compound	system	method	remark	ν̃_harm of the band's lowest-wavenumber component [1/cm]	ω_harm (highest mode of the band) [1/cm]
α-cristobalite SiO2(101) with 4.9 single silanols per nm²	band of the twist of CH2 bonded to C and O (mixed with the rock of CH3 bonded to C; 3 modes per cell) at the reacting site after the step O-H* + Hf(OEt)4 → O-Hf(OEt)3* + EtOH, 1.6 nm² cell	r2SCAN+rVV10	such values missed their lab check in r2SCAN+rVV10; the product may have lower forms	1300	1313